- ZnIn₂SnSb₄ (zinc indium tin antimonide) (I4̄2m): r2SCAN+rVV10 r.m.s. amplitude of thermal vibration of Sb along the c-axis at T = 298 K 0.113 Å, rms vibrational amplitude of antimony in a direction perpendicular to c at 298 K 0.113 Å
- PbNb₃S₆ (lead niobium sulfide) (P6₃/mcm): r2SCAN+SOC (remark: The undoped crystal's own electrons and holes change the coefficient by 10 μV/K or more up to 10²¹ per cm³ at 300 K, up to 10²¹ at 600 K and up to 10²¹ at 900 K, and the second set's often at heavier doping and lower temperature too. Those values hang on the overlap, and on giving electrons and holes the same relaxation time. r2SCAN can close a real gap. HSE06 gives these bands no gap) intrinsic Seebeck coefficient along the a axis at 300 K 14 μV K⁻¹, intrinsic Seebeck coefficient along the a axis at 600 K 29 μV K⁻¹, intrinsic Seebeck coefficient along the a axis at 900 K 40 μV K⁻¹, c-axis Seebeck coefficient α_c (undoped, T = 300 K) 16 μV K⁻¹, c-axis Seebeck coefficient α_c (undoped, T = 600 K) 33 μV K⁻¹, c-axis Seebeck coefficient α_c (undoped, T = 900 K) 57 μV K⁻¹
- BiSb3S6 (P21/m), holes: HSE06+SOC Seebeck coefficient (1e+18 cm⁻³ doping, 600 K) 658 μV K⁻¹, Seebeck coefficient (1e+19 cm⁻³ doping, 600 K) 459 μV K⁻¹, Seebeck coefficient (1e+20 cm⁻³ doping, 600 K) 259 μV K⁻¹, Seebeck coefficient (1e+21 cm⁻³ doping, 600 K) 62 μV K⁻¹
- LaAgP4O12 (P21/c): DFT-r2SCAN clamped-ion dielectric permittivity ε(∞) 2.76, ε_0 − ε_∞ 4.47, refractive index n 1.66, birefringence 0.023, below-bandgap Fresnel reflectance 0.062, electronic polarisability 21.6 Å³ per formula unit